Q: What does LAK on r²SCAN geometries give for a Zn atom (bonded to 4 O at 1.95 to 2.07 Å) in amorphous InGaZnO4 (cooled at 3 K/ps) (defect-free, quenched sample 2) (remark: such values missed their lab check; a learned potential made the glass)?
A: The C_Q (e²qQ/h) of ⁶⁷Zn is -20.0 MHz.